First-principles data

Cr₄MnAl (space group P4/mmm); DFT (r2SCAN); logarithmic volume derivative of the magnetic moment: 1.63; bulk modulus: 78.3 GPa